Simulation summary

When the Ir$_\text{In}$ defect in ZnInGaO$_{4}$ in R3m (each chemical potential set to the energy per atom of the pure element) is calculated with r²SCAN with HSE06 band edges (remark: not checked against measurements), the midgap formation energy is 2.68 eV and the thermodynamically stable charge state at E$_{F}$ = E$_{VBM}$ + E$_{g}$/2 is 1 e.
We ran rev-vdW-DF2 on the H-transfer step from adsorbed CH$_{3}$CHCH$_{2}$ to the Rh(211) surface, CH$_{3}$CHCH$_{2}$* → CH$_{2}$CHCH$_{2}$* + H* (remark: this method missed its lab check) and found that its activation barrier relative to the adsorbed reactant is 0.17 eV and its transition-state level on the energy profile, with the gas-phase reactant as zero is -1.51 eV.
We ran DFT (LDA) on orthorhombic antipolar ZrO$_{2}$ (space group No. 61, Pbca) containing cerium on 6.25% of its cation sites (film constrained in plane to the (001) net of the polar phase, biaxially strained by 0%, own lowest-energy orientation, alloy modeled by one Zr$_{30}$Ce$_{2}$O$_{64}$ SQS) (remark: not checked against measurements) and found that its shortest pseudocubic lattice parameter is 5.020 Å, its middle pseudocubic lattice parameter is 5.043 Å and its largest pseudocubic lattice parameter is 5.229 Å.
When an isolated Ru adatom on strained Ta(110) (in-plane ε$_{xx}$ = ε$_{yy}$ = −3%) is calculated with transition-state theory on PBEsol with r²SCAN+rVV10's prefactor (remark: not checked against measurements), the surface-diffusion hop rate per path, lowest-barrier direction, 25 °C is 68 s⁻¹, the surface-diffusion hop rate per path, lowest-barrier direction, 100 °C is 8400 s⁻¹, the surface-diffusion hop rate per path, lowest-barrier direction, 250 °C is 2e+06 s⁻¹ and the surface-diffusion hop rate per path, lowest-barrier direction, 400 °C is 4.3e+07 s⁻¹.
When the O vacancy in TaN(001)/m-HfO$_{2}$(001)/TaN(001) (within the monoclinic HfO$_{2}$ layer, d = 7.6 Å from the electrode's outermost plane, interface 1, 3 Hf neighbours, 7.5×10¹³ cm^-2) is calculated with hybrid DFT (HSE06) (remark: one site in one model; unstable Bader basins), the Bader electron transfer from the defect to the electrode is 0.00.
We ran r²SCAN+rVV10 on an inhibitor layer of aniline (bound by aniline + Cl* → C6H6N* + HCl) on Cl-terminated Si(100)-(2×1), one Cl per surface dimer atom (supercell area of 1.18 nm²) (remark: this method missed its lab check on layers' densities and losses; this layer may not form) and found that its stepwise reaction energy per added molecule for a coverage increase from 0 to 0.8 molecules/nm² is 0.35 eV, its stepwise reaction energy per added molecule for a coverage increase from 0.8 to 1.7 molecules/nm² is 0.20 eV, its stepwise reaction energy per added molecule for a coverage increase from 1.7 to 2.5 molecules/nm² is 0.15 eV, its stepwise reaction energy per added molecule for a coverage increase from 2.5 to 3.4 molecules/nm² is -0.01 eV and its stepwise reaction energy per added molecule for a coverage increase from 3.4 to 4.2 molecules/nm² is 1.10 eV.
We ran r²SCAN+rVV10 on Pd_4/graphene (lowest-energy structure found, unreacted with the surface) (remark: this method missed its lab check) and found that its energy released per atom when isolated adatoms aggregate into the cluster (positive if exothermic) is 0.80 eV, its reaction energy for cluster(N) → cluster(N−1) + isolated adatom, all adsorbed is 1.72 eV, its energy released per atom on forming the adsorbed cluster from free gas-phase atoms (positive if exothermic) is 2.31 eV and its fragmentation energy into adsorbed clusters of 2 and 2 atoms is 1.98 eV.
When the reaction N-H* + AlMe2(OiPr) → N-AlMe(OiPr)* + CH4 (first ligand exchange) on AlN (10-10) surface, NH$_{2}$:Al = 1:1 and H:N = 1:1 in the top layer, NH$_{2}$ on Al and H on N (surface supercell of 0.93 nm²) is calculated with ωB97M-V//r²SCAN+rVV10 (remark: not checked against measurements; other bonds change too), the energy change on going from the separated reactants to the separated products is -2.45 eV, the reaction energy excluding product desorption (separated reactants to adsorbed products) is -2.69 eV and the desorption energy of the gaseous product is 0.23 eV.
When the gas-phase oxidative addition Ru(PhEt) + NH3 → RuH(PhEt)(NH2) (PhEt: ethylbenzene) is calculated with PW6B95-D3(BJ)//ωB97X-D3(BJ) (ωB97X-V for some structures) (remark: the same calculation in ωB97M-V missed its lab check on activation energies), the 298 K activation enthalpy for the triplet channel measured from the separated-reactant asymptote is 14.1 kJ mol⁻¹.
When the reaction Si-F + NH3 → Si-NH2 + HF of one molecule with one Si-F bond in FSG (SiOF) with 7 at.% F (modeled as Si$_{36}$F$_{8}$O$_{68}$) (at one 1.58 Å bond picked as typical, with the attacked Si bonded to F at 1.58, O at 1.60, O at 1.62 and O at 1.62 Å, and the leaving F to 1 Si, with the molecule beside it, before it reacts) is calculated with r²SCAN+rVV10 (remark: the glass is a bond-switching model), the Si–F distance (attacked atom to leaving atom) is 1.58 Å, the Si–N distance (attacked atom to the molecule's N) is 4.41 Å, the internuclear distance r from the transferred H to the N of the attacking molecule is 1.02 Å and the separation between the departing fluorine and the hydrogen being transferred is 3.17 Å.
When the oxidation of the Si–H bond in the silicon cluster model Si(SiH$_{3}$)$_{3}$–H by ClO⁻ in aqueous solution (with 3 extra explicit solvent waters and 1 molar etchant, an alternative (concerted oxidation) to the lowest-lying pathway found) is calculated with LC-ωPBE-D3(BJ)/SMD//B3LYP-D4 (remark: this method missed its lab check), the free energy of activation ΔG$_{act}$ (25 °C, max. rise from reactants or any prior minimum) is 132.2 kJ mol⁻¹.
When the second transition state in the aqueous cleavage of the Si-Si bond of SiF-Si at a corner of a ten-atom cage cut from silicon and capped with H, as on a (111) face (a cluster model of silicon) by water (3 further explicit waters, in pure water, associative path; at this point: Si-Si breaks and 2 H transfers) is calculated with B3LYP-D4/C-PCM, the internuclear distance of the scissile Si–Si bond to the leaving group is 3.635 Å and the imaginary frequency (absolute value) is 109 cm^-1.